First-principles data

Within r2SCAN meta-GGA, Ni2RhPd (I4/mmm) is found to have a permittivity at 633 nm (ε1) of -20 and a permittivity at 633 nm (ε2) of 26.
La3Zn2Al4 (C2/m) was studied in r2SCAN meta-GGA, where its nearest neighbours (Zn–Al) equals 2.60 Å, its nearest neighbours (La–Zn) equals 3.22 Å and its nearest neighbours (La–Al) equals 3.23 Å.
B2 FeCo (Pm-3m) was studied in r2SCAN meta-GGA, where its states at the Fermi level equals 0.32 per eV per atom.
Ca4Ag2Au5 (P2/m) was studied in r2SCAN meta-GGA, where its colour CIELAB (L*) equals 80, its colour CIELAB (a*) equals -1, its colour CIELAB (b*) equals 3 and its colour CIELAB (C*) equals 4.